G₀W₀@r²SCAN predicts that AlB2-type TaB2 in P6/mmm has an inelastic lifetime τ of 2 eV electrons in the G0W0 approximation of 9.4 fs, an electron λ_inel (2 eV, G₀W₀) of 9.1 nm, an electron λ_inel (5 eV, G₀W₀) of 2.1 nm, a G0W0 hole lifetime at 2 eV of 13.0 fs and a G0W0 hole inelastic mean free path at 2 eV of 11.8 nm.